Calculated properties

We ran DFT (r2SCAN) on Ba$_{2}$MoN$_{3}$ (space group No. 64) and found that its ε$_{2}$ at 3 eV excluding the intraband (Drude) term is 4.7 and its ε$_{2}$ at 5 eV excluding the intraband (Drude) term is 5.3.